* the gas-phase dissociative electron attachment e⁻ + IrH(PF3)4 → IrH(PF3)3 + PF3⁻: r2SCAN-D4//ωB97X-D3(BJ) (remark: not checked against measurements) thermochemical threshold energy at 0 K 2.12 eV
* gas-phase dissociative ionization e⁻ + As(vinyl) → As + C2H3⁺ + 2 e⁻: CCSD(T)//ωB97X-D3(BJ) (remark: not checked against measurements) thermochemical threshold energy at 0 K 11.35 eV